{"compound": "fcc Cu Σ9 (221)[1-10] symmetrical tilt grain boundary containing Mn", "system": "taking the place of copper atoms, 1.3 solute atoms per square nanometre", "method": "LDA + Landauer transport", "remark": "the same calculation in r2SCAN missed its lab check on pure metals' clean boundaries; the functionals differ widely on the added resistance; what a magnetic solute adds depends strongly on the functional; may not be converged", "excess specific resistance relative to the clean boundary [fΩ m²]": 0.040, "specific resistance [fΩ m²]": 0.283, "1 − T̄ (T̄ = mean electron transmission probability) [%]": 24.4, "area-normalised Landauer conductance, G/A [×10¹⁵ S/m²]": 0.8626}
{"compound": "Ti at the Σ13(510)[001] symmetric tilt GB in bcc Mo", "system": "taking the place of molybdenum atoms, 1.32 solute atoms per square nanometre", "method": "LAK + Landauer transport", "remark": "the same calculation in r2SCAN missed its lab check on pure metals' clean boundaries; may not be converged", "excess specific resistance relative to the clean boundary [fΩ m²]": 0.063, "specific resistance [fΩ m²]": 0.688, "1 − T̄ (T̄ = mean electron transmission probability) [%]": 45.1, "area-normalised Landauer conductance, G/A [×10¹⁵ S/m²]": 0.6551}